When a shorted capacitor of wurtzite Al0.67Sc0.33N (0001) between Mo(110) electrodes (8 cation planes thick, ordered alloy with zigzag chains of the rarer cation, bcc Mo strained to fit the film, abrupt single-domain model, polarized from bottom to top, with one N vacancy in the layer of cation plane 7 from the bottom, one per 83 Å², neutral cell) is calculated with r2SCAN+rVV10 (remark: not checked against measurements), the minimum vacancy–scandium separation after structural relaxation is 1.96 Å and the minimum vacancy–aluminum separation after structural relaxation is 1.98 Å.